First-principles data

DFT (PBE) run on Bi2Se3 (bismuth triselenide), isolated sheet, in-plane εxx = εyy = +1% finished: E_vac − E_CBM = 5.25 eV
DFT-LDA run on Mn4Co4CN (No. 123) (remark: doubtful) finished: V/N = 9.6 Å3/atom